C₁₂H₁₀Ho₂O₁₆ (P-1); r2SCAN+rVV10; holmium 5d occupation number per atom: 1.2; VBM-referenced center of mass of the occupied Ho 5d partial DOS: -4.23 eV; hydrogen 1s occupation number per atom: 0.4; VBM-referenced center of mass of the occupied H 1s partial DOS: -6.53 eV; carbon 2p occupation number per atom: 2.3; VBM-referenced center of mass of the occupied C 2p partial DOS: -5.24 eV